r2SCAN meta-GGA predicts that FeRh2Pt (I-4m2) has a main component V$_{zz}$ of the EFG tensor at Pt of 1.54 ×10²¹ V/m² and an asymmetry parameter η of the Pt EFG tensor of 0.00.
Experiment gives MnP4 (monoclinic 8-layer (8L), C2/c) a band gap of 0.28 eV (single crystal, thermal gap, twice the resistivity activation energy, resistivity vs temperature). G0W0 from PBE gives 2-manganese tetraphosphide (using the r²SCAN-relaxed structure) a calculated direct band gap of 0.79 eV.
r2SCAN+rVV10 gives MnPt2Te6 (C2/m) a main component V$_{zz}$ of the EFG tensor at Pt of 5.99 ×10²¹ V/m² and an asymmetry parameter η of the Pt EFG tensor of 0.52.
r2SCAN meta-GGA gives barium chlorate (Ba(ClO$_{3}$)$_{2}$) (Fdd2) a root-mean-square displacement of Ba along one axis at 0 K of 0.041 Å, a root-mean-square displacement of Cl along one axis at 0 K of 0.055 Å and a root-mean-square displacement of O along one axis at 0 K of 0.080 Å.
r2SCAN+SOC gives positive charge carriers (holes) in Sn$_{2}$BaS$_{3}$ (P2$_{1}$/m) a S (300 K, doping 1e+21 cm⁻³) of 12 μV/K.
HSE06 hybrid DFT gives Ce$_{3}$Rb$_{3}$GeS$_{8}$ (R$\bar{3}$m) a largest unsigned sphere-projected magnetic moment among cerium sites of 0.99 μB.
r2SCAN meta-GGA predicts that Mg5AuZn2 (I4/mcm) has a main component V$_{zz}$ of the EFG tensor at Au of 9.06 ×10²¹ V/m², an asymmetry parameter η of the Au EFG tensor of 0.00, an abs(C$_{Q}$) for Au of 120 MHz and a highest Au NQR frequency of 59.9 MHz.
r2SCAN+rVV10 shifted to the HSE06 gap gives HgNa$_{4}$As$_{2}$ (R$\bar{3}$m) a linear absorption coefficient (direct transitions, 589 nm) of 4.3 per μm.
r2SCAN meta-GGA predicts that BiRhY$_{4}$ (P2$_{1}$/m) has a main component V$_{zz}$ of the EFG tensor at Rh of 15.7 ×10²¹ V/m², an asymmetry parameter η of the Rh EFG tensor of 0.98, a main component V$_{zz}$ of the EFG tensor at Bi of -18.6 ×10²¹ V/m², an asymmetry parameter η of the Bi EFG tensor of 0.21, an abs(C$_{Q}$) for Bi of 190 MHz and a highest Bi NQR frequency of 31.5 MHz.
r2SCAN with HSE06 band edges gives AuGa$_{2}$/AlGaAs$_{2}$(001) (remark: this method failed a lab check: a barrier's change between two contacts on one III–V crystal; this method failed a lab check: a barrier's change between two nitrides or other such compounds on Si or Ge) an electron injection barrier of 1.11 eV and a hole injection barrier of 0.63 eV.
r2SCAN meta-GGA gives La2Au2In3 (C2/m) a main component V$_{zz}$ of the EFG tensor at Au of 7.07 ×10²¹ V/m² and an asymmetry parameter η of the Au EFG tensor of 0.14.
r2SCAN+SOC gives positive charge carriers (holes) in hafnium pentatelluride (HfTe$_{5}$) (Cmcm) (remark: The undoped crystal's own electrons and holes change the coefficient by 10 μV/K or more up to 10¹⁹ per cm³ at 300 K, up to 10²⁰ at 600 K and up to 10²⁰ at 900 K, and the second set's often at heavier doping and lower temperature too. Those values, of which some even have their sign reversed, hang on the overlap, and on giving electrons and holes the same relaxation time. r2SCAN can close a real gap. HSE06 gives these bands a gap of 0.06 eV) a max. power factor/τ (T = 600 K) of 28 ×10¹⁰ W/(m K² s).
r2SCAN meta-GGA predicts that the 197Au Mössbauer resonance in AuAg$_{2}$F$_{3}$ (C2/m) has a gold quadrupole splitting Δ of -2.99 mm/s, a main component V$_{zz}$ of the EFG tensor at Au of -28.0 ×10²¹ V/m² and an asymmetry parameter η of the Au EFG tensor of 0.16.
r2SCAN meta-GGA predicts that the 197Au Mössbauer resonance in AuAg$_{3}$O$_{2}$ (R$\bar{3}$m) has a gold quadrupole splitting Δ of -3.75 mm/s, a main component V$_{zz}$ of the EFG tensor at Au of -35.4 ×10²¹ V/m² and an asymmetry parameter η of the Au EFG tensor of 0.00.
r2SCAN meta-GGA gives MgCN2 (R-3m) (at 600 K) a κ$_{lat}$ (a axis) of 12 W m-1 K-1, a b-direction phonon thermal conductivity k$_{ph}$ of 12 W m-1 K-1 and a κ$_{ph}$ ∥ c of 14 W m-1 K-1.
r2SCAN meta-GGA predicts that the 193Ir Mössbauer spectrum of Ti2IrPd2PtAl2 (P-4m2) has an iridium quadrupole splitting Δ of 0.01 mm/s.
HSE06 hybrid DFT gives a molybdenum interstitial in MoWSe$_{4}$ (Cmm2) a (2+/+) defect level above the top of the valence band of 0.68 eV, a (2+/+) defect level below the bottom of the conduction band of 0.82 eV and a (0/-) defect level below the bottom of the conduction band of 0.11 eV.
r2SCAN+SOC gives Pt$_{3}$Ni$_{2}$Sr (P6/mmm) a m$_{orb}$(Ni) for M ∥ a of 0.020 μB.
r2SCAN meta-GGA predicts that AgMg$_{2}$Ba$_{8}$ (C2/m) has a closest Ba–Ag contact distance of 3.44 Å and a closest Ba–Mg contact distance of 3.70 Å.
r2SCAN with HSE06 band edges gives hafnium substituting for tantalum in lithium hexafluorotantalate (LiTaF$_{6}$) (R$\bar{3}$) (remark: further charges may be stable) a lattice relaxation energy for electron capture by the 0 charge state of 2.23 eV.
HSE06+SOC gives electrons in Ca2Mg2CuP3 (P63/mmc) a max. power factor/τ (T = 300 K) of 11 ×10¹⁰ W/(m K² s), a max. power factor/τ (T = 600 K) of 29 ×10¹⁰ W/(m K² s) and a max. power factor/τ (T = 900 K) of 52 ×10¹⁰ W/(m K² s).
r2SCAN meta-GGA predicts that AlAu$_{2}$Ca$_{2}$ (C2/c) has a main component V$_{zz}$ of the EFG tensor at Au of 26.8 ×10²¹ V/m² and an asymmetry parameter η of the Au EFG tensor of 0.03.
r2SCAN with HSE06 band edges predicts that chlorine substituting for oxygen in Sc$_{4}$Ba$_{3}$O$_{9}$ (R$\bar{3}$m) (Wyckoff position 18h (0.16, 0.84, 0.78), at the chemical potential limit most favourable to the defect) (remark: further charges may be stable) has an E$_{f}$(q = +1, E$_{F}$ = E$_{VBM}$) of -1.51 eV.
r2SCAN meta-GGA predicts that Sn$_{2}$ZnAuSr (I$\bar{4}$m2) has an abs(C$_{Q}$) for Au of 134 MHz and a highest Au NQR frequency of 66.8 MHz.